- ordered PbSe0.4Te0.6 in I4/mmm: DFT (PBEsol) V/N 31.5 Å³ per atom